Computed values

AgCo3 [Pmmn]
functional: PET-OMat-S (machine-learned potential)
volume per atom: 13 Å^3/atom

BAl3P4 [Cc]
functional: PBEsol
volume per atom: 18 Å^3/atom

ordered Al0.625In0.125Ga0.25Se, nanosheet
functional: HSE06
remark: doubtful
ionisation energy: 6.4 eV

Si2CN4 [Aea2], (100) face, 13.8 Å thick
functional: PET-OMat-S (machine-learned potential)
surface energy γ: 1.2 J/m²

magnesia, nitrogen-on-oxygen substitution, site fraction 1/16
functional: PBEsol+D3(BJ)
cell spin magnetic moment: 1 μ_B
largest atomic spin magnetic moment: 0.563 μ_B

Ru2P [Fm-3m], (111) surface, 15.8 Å film
functional: r2SCAN+rVV10
work function Φ: 4.8 eV

ordered W0.5Mo1.5N [Imm2], (100) face, 4.2 Å thick
functional: PBE
electronic density of states near the Fermi level (within about 0.2 eV): 0.909 states/eV per atom

lithium tetrachlorogallate [C2/m], nanosheet, number of layers: 1
functional: LDA
remark: doubtful: it includes the strain energy of another functional's geometry
formation energy from the elements: -1.5 eV per atom

NbTa2P3 [P-62m]
functional: r2SCAN
a: 5.755 Å
cell length c: 3.318 Å
mass density: 9.557 g cm⁻³
mean nearest-neighbour distance: 2.535 Å
separation of the closest pair of atoms: 2.534 Å

RuFeBiTiO6 [R3]
functional: WC
volume per atom: 11 Å^3/atom

BiSbSe2I2 [Pmc2_1], nanosheet, number of layers: 2
functional: LDA
ionisation energy: 6.0 eV

CuAu4 [R-3m]
functional: PBE
a: 2.902 Å
cell length c: 34.85 Å

α-germanium(IV) nitride, neutral hydrogen in an interstitial position, supercell size: 28 atoms
functional: PBE
theoretical maximum gap around the Fermi energy: 1.829 eV
theoretical energy gap between occupied and unoccupied states: 0.000 eV

SnHfS2Se2, nanosheet
functional: PBEsol
remark: doubtful
electronic density of states near the Fermi level (within about 0.4 eV): 0.155 states/eV per atom

Sc3Ga5BAl3N12 [P31m]
functional: PBEsol
theoretical band gap: 2.3 eV

HfZrNbN3 [Imm2], (010) surface, 4.5 Å film
functional: r2SCAN
work function Φ: 2.6 eV

ordered Na0.5Li0.5NbO3 [R3], neutral sodium antisite on the lithium site, supercell size: 40 atoms
functional: r2SCAN
average outward movement of the atoms coordinating the defect site: 0.074 Å
maximum host-atom displacement Δr_max: 0.126 Å

Ni6PtMn [P4/mmm]
functional: PBEsol
electronic density of states near the Fermi level (within about 0.4 eV): 1.372 states/eV per atom
near-EF spin polarization: -22.77 %
largest atomic spin magnetic moment: 2.990 μ_B

Al2Ni [Immm], (001) face, 12.0 Å thick
functional: LDA
electronic density of states near the Fermi level (within about 0.2 eV): 0.481 states/eV per atom

Ag3Li3Cl5Br [P3m1], neutral silver vacancy (site 2 of 3), supercell size: 36 atoms
functional: PBE+D3
cell spin magnetic moment: 0.999 μ_B
largest atomic spin magnetic moment: 0.095 μ_B

ordered MoSe1.5Te0.5 [P3m1], neutral interstitial tellurium, 24-atom supercell, referenced to the pure elements
functional: r2SCAN+D3(BJ)
remark: doubtful: the cells may differ in a second way, such as a distortion that only some of them made, so their differences needn't come from the stated change
formation energy: 4.0 eV

CuBa [P6_3/mmc], (10-10) face, 7.7 Å thick
functional: MACE-MPA-0 (machine-learned potential)
surface energy γ: 0.5 J/m²

ordered MgAl0.25In0.75 [R-3m]
functional: LDA
formation energy from the elements: -0.1 eV per atom

InGaBAl3N6 [Cm]
functional: SCAN
remark: doubtful: it includes the strain energy of another functional's geometry
alloy formation enthalpy from the P1 parent compounds InGa2Al3N6 and InB2Al3N6: 68.97 meV per atom